DFT results

HfZrO4 (Pc), C on O's site next to Ga on Hf's site, polar orthorhombic phase, Hf and Zr in alternate (001) planes, charge +1, at a 4-fold site of O, C1 symmetry, local vibrational mode: the highest of 2 / r²SCAN (remark: its lab check passed, but had no case like this) / ¹²C→¹³C isotope shift of the harmonic frequency for the defect's C atom: -24.9 cm⁻¹ / harmonic isotopic shift on replacing ¹⁶O with ¹⁸O at a site 1.45 Å from the defect's C: -10.0 cm⁻¹
cubic gallium(III) phosphide, silicon–oxygen defect pair (Si_Ga–O_P), charge 0, Cs symmetry, local vibrational mode: the 6th highest of 6, in a phonon gap / r²SCAN (remark: its lab check passed, but had no case like this) / isotopic shift in harmonic frequency when the defect's ¹⁶O is replaced by ¹⁸O: -0.5 cm⁻¹ / change in harmonic wavenumber when the defect's silicon-28 atom is replaced by silicon-30: -1.4 cm⁻¹
zinc-blende GaAs (F-43m), Si on As's site next to a vacancy of Ga, charge -2, C3v symmetry, local vibrational mode: the only one, 2-fold degenerate / r²SCAN (remark: a nearby empty level may soften the modes too much) / change in harmonic wavenumber when the defect's silicon-28 atom is replaced by silicon-30: -9.8 cm⁻¹
wurtzite gallium(III) nitride, beryllium–beryllium defect pair (Be_Ga–Be_Ga), charge -1, Cs symmetry, local vibrational mode: the 3rd highest of 9, mainly a stretch of N-Be, in a phonon gap / r²SCAN (remark: its lab check passed, but had no case like this) / isotopic shift in harmonic frequency on replacing ¹⁴N with ¹⁵N at a site 1.84 Å from the defect's Be: -7.7 cm⁻¹
zinc-blende SiGe (F-43m), Sb on Si's site next to interstitial O, an ordered alloy, charge -1, Cs symmetry, local vibrational mode: the 8th highest of 8, in a phonon gap / r²SCAN (remark: its lab check passed, but had no case like this) / isotopic shift in harmonic frequency when the defect's ¹⁶O is replaced by ¹⁸O: -7.9 cm⁻¹
zinc-blende aluminum arsenide, vacancy–carbon defect pair (V_As–C_As), charge +2, Cs symmetry, local vibrational mode: the 3rd highest of 8, mainly a stretch of Al-C / r²SCAN (remark: the structure may be metastable in r2SCAN) / ¹²C→¹³C isotope shift of the harmonic frequency for the defect's C atom: -18.0 cm⁻¹
wurtzite ZnO (P63mc), Cu on Zn's site next to Si on Zn's site, charge +2, C1 symmetry, local vibrational mode: the highest of 4, mainly a stretch of O-Si / r²SCAN (remark: its lab check passed, but had no case like this) / change in harmonic wavenumber when the defect's silicon-28 atom is replaced by silicon-30: -12.5 cm⁻¹ / harmonic isotopic shift on replacing ¹⁶O with ¹⁸O at a site 1.64 Å from the defect's Si: -24.7 cm⁻¹
HfSiO4 (I41/amd), B on Si's site next to Si on Hf's site, charge -1, Cs symmetry, local vibrational mode: the 3rd highest of 3, in a phonon gap / r²SCAN (remark: its lab check passed, but had no case like this) / Δω_harm (¹¹B→¹⁰B at defect B): 11.0 cm⁻¹
α-quartz germania (No. 152), silicon–fluorine defect pair (Si_Ge–F_O), charge +1, C1 symmetry, local vibrational mode: the 8th highest of 9, in a phonon gap / r²SCAN (remark: its lab check passed, but had no case like this) / change in harmonic wavenumber when the defect's silicon-28 atom is replaced by silicon-30: -1.7 cm⁻¹
cubic scandia, vacancy–nitrogen defect pair (V_Sc–N_O), charge 0, C1 symmetry, local vibrational mode: the only one, mainly a stretch of O-N / r²SCAN (remark: its lab check passed, but had no case like this) / harmonic wavenumber shift Δν for ¹⁵N-for-¹⁴N substitution at the defect's nitrogen atom: -26.5 cm⁻¹ / harmonic isotopic shift on replacing ¹⁶O with ¹⁸O at a site 1.26 Å from the defect's N: -36.3 cm⁻¹
beta-Ga2O3 (C2/m), Si on Ga's site next to Ti on Ga's site, charge +1, at a 4-fold site of Ga and a 6-fold site of Ga, Cs symmetry, local vibrational mode: the 2nd highest of 4, mainly a stretch of O-Si / r²SCAN (remark: its lab check passed, but had no case like this) / change in harmonic wavenumber when the defect's silicon-28 atom is replaced by silicon-30: -10.9 cm⁻¹ / harmonic isotopic shift on replacing ¹⁶O with ¹⁸O at a site 1.65 Å from the defect's Si: -17.0 cm⁻¹
zinc-blende InP (F-43m), Mg on In's site next to Si on In's site, charge 0, Cs symmetry, local vibrational mode: the 6th highest of 12 found about its light atoms / r²SCAN (remark: further local modes may be missing; may lie within the host's longitudinal optical band) / Δω_harm (²⁴Mg → ²⁶Mg at the defect Mg): -1.8 cm⁻¹